DFT results

* amorphous Ga2O3, Ga atom (neighbours O at 1.85, 1.88, 1.96, 2.01 and 2.17 Å; nearest metal Ga at 3.03 Å; 1.77 Å from the defect) at an O vacancy (charge +2; the missing O was bonded to 3 Ga; nearest metals Ga at 1.8 Å, Ga at 2.5 Å, Ga at 2.5 Å, Ga at 2.5 Å and Ga at 3.1 Å): r2SCAN ΔSCF (remark: not checked against measurements; a learned potential made the glass; includes a lasting rearrangement of the glass; without the cell's charged background, about 0.2 eV higher per unit of positive charge) Ga 2p chemical shift in binding energy, referenced to the average of all Ga sites in the defect-free film 0.72 eV
* 4H-SiC, phosphorus–vacancy complex (P$_{Si}$–V$_{Si}$), on the hexagonal site of Si and the quasi-cubic site of Si, net spin 2 μB at charge -1 and 1 μB at charge -2: HISS (remark: such barriers missed their lab check, and real ones can be far lower) Marcus-theory energy barrier to electron capture, initial charge -1 0.21 eV